According to PBE0-D3(BJ)/SMD//B3LYP-D4, the OH⁻-induced splitting of the Al–O bond in a water-solvated aluminum silicate cluster (Al(OH)2(H2O)-OSi(OH)3) (hydrolysis reaction, 3 additional explicit waters, etchant concentration 1 mol/L) (remark: this method missed its lab check; the change with temperature is unreliable; the metal has fewer neighbors than in many solids, so may react far more easily than its film; the metal may hold too few waters; ωB97M-V's barriers on metals are below measured ones; forms with a further bridge, which can be much lower, were left out) has a log10 of the Eyring rate per bond in s⁻¹ (80 °C, 1 mol/L of etchant) of 4.1.

According to r2SCAN-D4//ωB97X-D3(BJ), the protolysis reaction YCl3(g) + HN(CH3)2(g) → Y(N(CH3)2)Cl2(g) + HCl(g) (remark: the same calculation in ωB97M-V missed its lab check on transition metals' reaction enthalpies) has a reaction enthalpy at 298 K of 105.6 kJ/mol.